{"compound": "bare, unpassivated (1̄11) surface of the monoclinic polymorph of ZrO₂", "system": "Si atom (in C3H9Si; bonded to 3 C, and to O of the surface) of reacted SiMe3F (split into C3H9Si (on O) and F (on Zr)), coverage 0.75 per nm²", "method": "r2SCAN ΔSCF on r2SCAN+rVV10 geometries", "remark": "its lab check passed, but had no case like this; other products may be lower", "Si 2p3/2 core-level binding energy (CLBE, from the surface's pre-adsorption vacuum level, aligned to one measured peak) [eV]": 105.94}